YSc5AlN7 [R3m] was studied in GGA-PBEsol, where its lowest zone-center optical phonon frequency (negative if imaginary) equals 86.94 1/cm.
Ca2Al2Se5 [P-3m1] was studied in DD-r²SCANH, where its computed energy gap equals 2.45 eV.
Mg2SnSiN4 [I-42m] (uniaxial strain ∥ [100]: -4.5%, transverse dimensions constant) was studied in r2SCAN meta-GGA (remark: without LO-TO splitting), where its highest phonon wavenumber at q = 0 (without LO–TO splitting) equals 834 1/cm.
Within GGA-PBEsol, CaCoOS [Cmc2_1] (sheared by +1.5% between the [010] and [100] axes) is found to have a total magnetic moment per atom of 0.00 μB per atom.
TaIr2Cu [I4/mmm] (biaxial ε∥ = +1.6%, (001) plane) was studied in HSE06 hybrid DFT, where its volume equals 14.5 A^3/atom.
Within SCC-DFTB (tight binding), BC8 Si is found to have a lowest zone-center optical phonon frequency (negative if imaginary) of 170.7 1/cm.
Sr3Zn2P4 [C2/m] was studied in GGA-PBEsol, where its GH equals 38.68 GPa, its Young's modulus (Voigt–Reuss–Hill average) equals 95.31 GPa, its VRH Poisson's ratio equals 0.232, its isotropic aggregate VP equals 5.066 km s⁻¹, its polycrystalline transverse sound velocity equals 2.992 km s⁻¹ and its Debye temperature from elastic constants equals 351.7 K.
Within r²SCAN+D3(BJ)-ATM, Sc2AlN3 [C2/m] is found to have a computed energy gap of 0.72 eV.
LaLu2Zn [P4mm] was studied in HSE06 hybrid DFT, where its DOS near EF (about ±0.2 eV) equals 0.910 states/eV per atom, its ⟨vF⟩ equals 2.848 10⁵ m/s, its GH equals 27.16 GPa, its Young's modulus (Voigt–Reuss–Hill average) equals 67.35 GPa, its elastic stiffness constant C11 equals 81.03 GPa and its elastic stiffness constant C12 equals 18.91 GPa.
Ag2Cu3In [P-62m] was studied in AM05, where its formation energy per atom equals 0.11 eV atom⁻¹.
Within r2SCAN meta-GGA, WGe2 [I4/mmm] (+1.5% uniaxial deformation along [100]) (remark: without LO-TO splitting) is found to have a highest phonon wavenumber at q = 0 (without LO–TO splitting) of 271 1/cm.
NiCoS2 [P-4m2] was studied in SCAN+rVV10, where its formation energy per atom equals -0.42 eV atom⁻¹.
Within PET-OMat-S (machine-learned potential), Ca3EuSn8 [P-3m1] is found to have a GH of 14.55 GPa, a Young's modulus (Voigt–Reuss–Hill average) of 38.41 GPa, an elastic stiffness constant C11 of 63.77 GPa, an elastic stiffness constant C12 of 29.24 GPa, an elastic stiffness constant C13 of 27.78 GPa and an elastic stiffness constant C33 of 36.65 GPa.
AgAuGa2Se4 [I-4] was studied in r²SCAN+D3(BJ), where its volume equals 24.3 A^3/atom.
Y2GeO5 [Cmc2_1] was studied in MACE-MPA-0 (machine-learned potential), where its lowest zone-center optical phonon frequency (negative if imaginary) equals 85.82 1/cm.
ZrW2S2Se4 [C2] was studied in r²SCAN+rVV10, where its volume equals 21.2 A^3/atom.
Ba6Sn2PbGe3 [C2] was studied in vdW-DF2 (remark: doubtful: it includes the strain energy of another functional's geometry), where its mixing enthalpy with respect to Amm2 Ba2SnGe and Amm2 Ba2PbGe equals -0.055 meV atom⁻¹.
Within GGA-PBEsol, Hf3SiO8 [P-43m] (remark: without LO-TO splitting) is found to have a highest phonon wavenumber at q = 0 (without LO–TO splitting) of 814 1/cm.
CaHOAt [C2/m] was studied in GGA-PBEsol, where its computed energy gap equals 2.49 eV.
Rh2PdAl3 [P4/mmm] was studied in optB88-vdW, where its DOS near EF (about ±0.2 eV) equals 0.342 states/eV per atom.
GaAlBAs3 [Imm2] was studied in DFT-LDA, where its lowest zone-center optical phonon frequency (negative if imaginary) equals 79.77 1/cm.
Ba2CaSiO [C2/m] was studied in r2SCAN meta-GGA, where its formation energy per atom equals -1.42 eV atom⁻¹.
Within GGA-PBEsol, Hf2Ti2O [P-3m1] is found to have a lowest zone-center optical phonon frequency (negative if imaginary) of 74.20 1/cm.
InAl2N3 [Cc] was studied in GGA-PBEsol (remark: without LO-TO splitting), where its highest phonon wavenumber at q = 0 (without LO–TO splitting) equals 721 1/cm.